1. an O vacancy with added H near the interface of amorphous SiO2 on amorphous InGaZnO4 (model 2), 5.7 Å into the amorphous SiO2 from interface 1: hybrid DFT (HSE06) (remark: one site in one model; the passivant doesn't stay bonded at the defect; its depth differs with its charge) net spin moment (charge state +3) 0.00 μB, length of the H atom's shortest bond, to O (charge state +3) 0.972 Å, intrinsic atomic orbital (IAO) charge of the H atom (charge state +3) 0.41 e
2. C DB backed by three Si atoms near the 4H-SiC(1-100)/SiO2 interface, 0.4 Å deep in the 4H-SiC, measured from interface 1: hybrid DFT (HSE06) (remark: one site in one model) net spin moment (charge state 0) 1 μB, length of the C atom's shortest bond, to Si (charge state 0) 1.843 Å, intrinsic atomic orbital (IAO) charge of the C atom (charge state 0) -0.83 e, largest Hirshfeld spin of one atom, on C (charge state 0) 0.62 μB